At the PBE+D3(BJ) level, monoclinic CdSbSe3 [C2/m, no. 12] shows a mean spacing of the layers of 6.852 Å.

At the LDA level, In substituting for Fe (In_{Fe}) in orthorhombic ferrous telluride [Cmme, no. 67] (-2.4% biaxial strain in the (001) plane, 1/16 doping) shows a density of states within about 0.4 eV of the Fermi level of 0.913 states/eV per atom, a spin polarisation near the Fermi level of -0.41 %, a net spin moment of the cell of 1.362 μB and a largest spin moment on one atom of 1.867 μB.

At the PBEsol level, YPt2Si2 [P4/nmm] shows a density of states within about 0.2 eV of the Fermi level of 0.497 states/eV per atom.

At the PBEsol level, tetragonal ZrTa2 [I4/mmm, no. 139] shows a calculated band gap of 0.00 eV.

At the PBE level, tetragonal CuHf2Sb3 [P-4m2, no. 115] shows a density of states within about 0.4 eV of the Fermi level of 0.532 states/eV per atom.

According to PW91, the orthorhombic VSnO4(100) surface [Cmmm, no. 65] (thickness t = 9.7 Å) has a work function of 6.78 eV.

According to PBEsol, the trigonal Cd2HgS2Te(11-20) surface [P3m1, no. 156] (thickness t = 4.3 Å) has a calculated band gap of 1.73 eV.

At the LDA level, a Ga substitutional (Ga_{Li}) in hcp elemental lithium [P63/mmc, no. 194] (1/36 substitution) shows a density of states within about 0.4 eV of the Fermi level of 0.434 states/eV per atom.